First-principles data

## monoclinic BiS₃Sb (space group Cm, no. 8)
r2SCAN+D3(BJ) results
mean first-shell distance at the S site: 2.809 angstrom

## Cd2SnGeO6 (space group R3), at 8 GPa
B3LYP results
computed lowest direct band-gap energy E_dir: 3.033 eV